Calculated properties

A Fe atom occupying an In lattice site in ordered In0.25Al0.75As [P-43m, cubic] (an ordered alloy) was studied in r2SCAN, where its Bader charge of the Fe atom (defect charge 0) equals 0.87 e and its Bader charge of the Fe atom (defect charge -1) equals 0.76 e. Within r2SCAN, a Fe atom occupying a Be lattice site in bromellite (BeO) is found to have a Bader charge of the Fe atom (defect charge +2) of 1.88 e, a Bader charge of the Fe atom (defect charge +1) of 1.77 e, a Bader charge of the Fe atom (defect charge 0) of 1.35 e, a Bader charge of the Fe atom (defect charge -1) of 0.77 e, a Bader charge of the Fe atom (defect charge -2) of 0.09 e and a Bader charge of the Fe atom (defect charge -3) of -0.67 e. A top Fe atom (originally bonded to 5 F) carrying 2 CH3 (the surface has 2 F fewer) on fivefold site of FeF3(01-12) (1.33 nm² cell) was studied in r2SCAN+rVV10 (remark: a state may be metastable; its electronic state is in doubt), where its Bader charge of the Fe atom equals 1.75 e, its total Bader charge of the ligands equals -0.10 e, its outward displacement of the Fe atom equals 0.33 Å, its length of the Fe atom's shortest bond to the surface equals 1.92 Å and its number of the Fe atom's remaining bonds to the surface equals 4.